First-principles data

Task: estimate the r²SCAN+rVV10 result for the reaction N-H* + Hf(MeCp)2Me(OMe) → N-Hf(MeCp)2Me* + MeOH (Hf(MeCp)2Me(OMe) = methoxo(methyl)bis(methylcyclopentadienyl)hafnium) at a full inhibitor layer of acetic acid (bound by AcOH + NH2* → C2H3O2* + NH3; 4.3 per nm²) on amorphous Si₃N₄ with 4.3 NH₂ and 4.3 NH per 100 Å² of surface (1.16 nm² cell) (remark: not checked against measurements; a spectator ligand has slipped on or left its metal; its edge-sharing tetrahedra may be unusually reactive; one patch of a glass that a learned potential made; the slab has a lower form).
Answer: transition-state energy (relative to the separated reactants) 1.51 eV, activation barrier (from the adsorbed state) 2.37 eV, shift of the transition-state energy by the inhibitor (inhibited less uninhibited surface, each at its best site) 1.59 eV, reaction energy (from the separated reactants to the adsorbed products) 1.12 eV and reaction energy (from the separated reactants to the separated products) 1.98 eV

Q: What does r²SCAN+rVV10 give for the reaction Hf(OtBu)4 → C16H35HfO4* + H* (by C-H scission; Hf(OtBu)4 = tetrakis(tert-butoxo)hafnium) at a full inhibitor layer of ethanol (bound by EtOH → C2H5O* + ½ H2; 5.7 per nm²), less one molecule per cell, on bare ruthenium(0001) (1.57 nm² cell) (remark: not checked against measurements; an unconfirmed saddle; the inhibitors move aside, over an unknown barrier)?
A: The transition-state energy (relative to the separated reactants) is 0.14 eV, the activation barrier (from the adsorbed state) is 1.04 eV and the shift of the transition-state energy by the inhibitor (inhibited less uninhibited surface, each at its best site) is 2.45 eV.